Simulation summary

## SiTi in Pnma, orthorhombic, (100) facet, outer planes as cut: Si/Si/Ti/Ti at depths of 0.0/0.6/1.4/2.4 Å, axes: 6.5 × 3.6 × 5.0 Å
r2SCAN+rVV10//rev-vdW-DF2 results
remark: not checked against measurements
specific surface energy (at mid-range chemical potentials): 2.4 J/m²

## clean tungsten (110) surface, tetrakis(tert-butoxo)hafnium adsorbed on a full inhibitor layer of 3-hexyne (bound by hexyne → C6H9* + ½ H2; 3.4 per nm²), less one molecule per cell,, 1.48 nm² supercell
r2SCAN+rVV10 results
smallest adsorbate–inhibitor H–H separation: 2.14 angstrom
height of the precursor Hf atom above the topmost heavy atom of the undisturbed layer: 2.6 angstrom
net QTAIM (Bader) charge of the adsorbed species: -0.02 e

## amorphous ternary oxide containing indium and gallium in a mole ratio of 1 to 2, O atom (bonded to 1 In and 3 Ga at 1.88 to 2.34 Å), non-defective cell, melt-quench realization 1
HSE06 on r2SCAN geometries results
remark: such values missed their lab check; a learned potential made the glass
¹⁷O NMR quadrupolar coupling parameter C_Q: -3.05 MHz

## bare TiN(100) surface, reaction [C4H9S]* + RuCp2 → C5H5* + [C4H9S]Ru(C5H5) (RuCp2 = bis(cyclopentadienyl)ruthenium) at a full inhibitor layer of butanethiol (bound by BuSH → C4H9S* + ½ H2; 5.6 per nm²), less one molecule per cell,, 1.78 nm² surface unit cell, gas-phase pressure of 10 Pa
transition-state theory on r2SCAN+rVV10 results
remark: not checked against measurements; from a constrained structure, not a true saddle; the final products' energy is unknown; the reference layer relaxed to a lower form; with estimated vibrations
log10 of the net turnover frequency in s⁻¹ at 150 °C, neglecting competing reactions: -47.7
log10 of the net turnover frequency in s⁻¹ at 250 °C, neglecting competing reactions: -38.5
log10 of the net turnover frequency in s⁻¹ at 350 °C, neglecting competing reactions: -32.2

## SiH<sub>2</sub>Cl<sub>2</sub> adsorbed on the Si-terminated C54-TiSi<sub>2</sub>(111) surface precovered with 8.8 Si atoms/nm², surface cell area 1.36 nm²
RPBE//rev-vdW-DF2 results
remark: the same calculation in rev-vdW-DF2 missed its lab check on clean surfaces
adsorption energy (negative values indicate binding): 0.21 eV

## amorphous Ga-Zn oxide (Ga:Zn = 2:1), Zn atom (bonded to 5 O at 1.99 to 2.16 Å), defect-free, quenched sample 1
LAK on r2SCAN geometries results
remark: such values missed their lab check; a learned potential made the glass
⁶⁷Zn C_Q: 18.1 MHz

## gas-phase reaction Hf(CH3)2Cp2 + SiF(OH)(OSiH3)2 → Hf(OSiF(OSiH3)2)(CH3)Cp2 + CH4, second reactant: a molecular model of a silanol beside a fluoride; surface modeled: silica
transition-state theory with Eckart tunneling on ωB97M-V//ωB97X-D3(BJ) results
remark: not checked against measurements; overstated, as the saddle lies below the reactants
log₁₀ reaction probability per collision (100 °C, high-pressure limit): -9.6
log₁₀ reaction probability per collision (200 °C, high-pressure limit): -9.5
log₁₀ reaction probability per collision (300 °C, high-pressure limit): -9.4
log₁₀ reaction probability per collision (400 °C, high-pressure limit): -9.3

## disordered RuO2 layer on Ru(0001), with 3.8 OH per nm² (a model of ruthenium's native oxide), reaction Ru(tmm)(CO)3 → Ru(tmm)(CO)2* + CO (Ru(tmm)(CO)3 = tricarbonyl(trimethylenemethane)ruthenium), 1.57 nm² cell
r2SCAN+rVV10 results
remark: one patch of a glass that a learned potential made; other bonds change too
d(Ru–O) of the new bond in the product: 2.03 angstrom